Simulation summary

Calculations on WSiC2 (P63mc, hexagonal) with DFT (LDA) yield an electronic DOS in a window of about ±0.2 eV centered on the Fermi energy of 0.479 states/eV per atom.
Calculations on InScN2 (Pna21) (+2.4% uniaxial strain along [100]) with DFT-PBEsol yield a length of lattice vector a of 6.261 angstrom, a cell parameter along the b axis of 6.996 angstrom, a c of 5.412 angstrom, a volumetric mass density of 5.262 g/cc, a mean nearest-neighbour distance of 2.108 angstrom and a shortest In nearest-neighbour distance of 2.161 angstrom.
Calculations on the scandium indium aluminum nitride Sc6InAlN8 (Pmmm, orthorhombic) (-1.5% [100] uniaxial strain) with DFT-PBE yield a length of lattice vector a of 3.135 angstrom, a cell parameter along the b axis of 6.347 angstrom, a c of 9.084 angstrom, a volumetric mass density of 4.810 g/cc, a mean nearest-neighbour distance of 2.191 angstrom and a shortest Al nearest-neighbour distance of 2.156 angstrom.
Calculations on the magnesium cadmium selenide MgCdSe2 (P3m1, trigonal) with RPBE yield a volume per atom of 29.4 A^3/atom.
Calculations on the lutetium sulfide LuS2 (P4/nmm, tetragonal) with DFT-PBEsol yield an electronic DOS in a window of about ±0.2 eV centered on the Fermi energy of 0.139 states/eV per atom.
With DFT-PBE, we obtain for YNi5 (P6/mmm) an electronic DOS in a window of about ±0.2 eV centered on the Fermi energy of 1.032 states/eV per atom, a spin polarisation of the electronic states near the Fermi level of -20.37 % and a maximum spin magnetic moment on a single atom of 0.319 Bohr magnetons.
Calculations on KInP2Te7 (C2, monoclinic) with DFT-PBEsol yield an electronic DOS in a window of about ±0.4 eV centered on the Fermi energy of 0.358 states/eV per atom.
Calculations on KTaO2S (P4/mmm) (at 10 GPa) with DFT-PBE yield a length of lattice vector a of 3.968 angstrom, a c of 4.810 angstrom, a volumetric mass density of 6.229 g/cc, a mean nearest-neighbour distance of 2.233 angstrom, a shortest Ta nearest-neighbour distance of 1.984 angstrom and a largest Ta–ligand distance in the first coordination shell of 1.984 angstrom.